## gallium-doped SnO2 with a dopant concentration of 10^18 cm⁻³, grown at 700 °C with anion share 0.9 and a hydrogen partial pressure of 10^0 bar
VASP (PBEsol with hybrid band edges) results
remark: hydrogen from H2 or its compound with the anion, whichever gives it the lower chemical potential
acceptor ionization energy E_A: 0.708 eV

## GaN containing 10^15.5 Mg atoms/cm³, grown at 1150 °C and anion richness 1 (0 = anion-poor, 1 = anion-rich)
VASP (PBEsol) results
acceptor ionization energy E_A: 0.218 eV

## AlN–GaN mixed crystal with 6% GaN and Mg impurities at a density of 10^16.2 cm⁻³ (growth conditions: 1200 °C, anion share 1)
VASP (PBEsol with hybrid band edges) results
acceptor ionization energy E_A: 1.18 eV

## ZnTe containing 10% CdTe, grown at 700 °C at an anion share of 0 and doped with arsenic (10^16.7 cm⁻³) and oxygen (10^17.4 cm⁻³)
VASP (PBEsol with hybrid band edges) results
acceptor ionization energy E_A: 0.0519 eV
common logarithm of the compensating charge per cubic centimetre: 14.25
log₁₀(solubility/cm⁻³): 16.94
dopant supersaturation: 0.667 eV

## GaN with 5% AlN, doped with 10^15 cm⁻³ Mg, grown at 750 °C with anion share 1
VASP (PBEsol with hybrid band edges) results
acceptor ionization energy E_A: 0.564 eV

## magnesium-doped CuScO2 with a dopant concentration of 10^18 cm⁻³, annealed at 925 °C after growth at 1100 °C, an anion share of 0.53, a copper share of 1 and a hydrogen partial pressure of 10^−1.5 bar
VASP (PBEsol) results
remark: hydrogen from H2 or its compound with the anion, whichever gives it the lower chemical potential
acceptor ionization energy E_A: 0.256 eV

## AlN containing 3% GaN, grown at 1100 °C at an anion share of 1 and doped with magnesium (10^16.2 cm⁻³) and indium (10^19 cm⁻³)
VASP (PBEsol with hybrid band edges) results
acceptor ionization energy E_A: 1.20 eV

## CuGaS2:Mg ([Mg] = 10^16.5 cm⁻³, growth temperature 925 °C, anion share 1, Cu share 1)
Our DFT code (r2SCAN) results
acceptor ionization energy E_A: 0.0851 eV
dopant supersaturation: -0.954 eV

## Ge, doped with 10^20.45 cm⁻³ Ga, grown at 700 °C with 10^−4 bar of hydrogen, annealed at 600 °C
HSE (25% exact exchange in Si, 33% in Ge) results
acceptor ionization energy E_A: 0.00983 eV

## 4H-SiC, doped with 10^19.7 cm⁻³ Al, grown at 2000 °C with anion share 0.8
HSE06 with charged-cell correction results
acceptor ionization energy E_A: 0.213 eV

## GaSe containing 10^18 Cd atoms/cm³, grown at 900 °C and anion richness 0.75 (0 = anion-poor, 1 = anion-rich)
HSE06 defect energies results
acceptor ionization energy E_A: 0.256 eV

## solid solution of 25 mol% AlN in GaN, Mg-doped at a level of 10^16 cm⁻³, grown under hydrogen (10^0 bar, 950 °C, anion share 1) and thermally annealed at 950 °C
VASP (PBEsol with hybrid band edges) results
remark: hydrogen from H2 or its compound with the anion, whichever gives it the lower chemical potential
acceptor ionization energy E_A: 0.702 eV

## WS2 grown in a hydrogen ambient (10^−3.5 bar, 950 °C, anion share 0.6) with Nb at a doping level of 10^20.17 cm⁻³ and given a post-growth anneal at 600 °C
HSE06 with PBEsol spin-orbit shift results
remark: hydrogen from H2 or its compound with the anion, whichever gives it the lower chemical potential
acceptor ionization energy E_A: 0.177 eV

## AlN containing 10^18 Mg atoms/cm³, grown at 1400 °C and anion richness 1 (0 = anion-poor, 1 = anion-rich)
VASP (PBEsol with hybrid band edges) results
acceptor ionization energy E_A: 1.22 eV

## GaAs–AlAs mixed crystal with 45% AlAs and Be impurities at a density of 10^19 cm⁻³ (growth conditions: 900 °C, anion share 0.65)
HSE (33% exact exchange) with Kumagai-Oba correction results
acceptor ionization energy E_A: 0.0390 eV

## GaAs containing 40% GaP, grown at 1000 °C at an anion share of 0.5 and doped with beryllium (10^17.9 cm⁻³) and antimony (10^20.5 cm⁻³)
HSE (33% exact exchange) with charged-cell correction results
acceptor ionization energy E_A: 0.0280 eV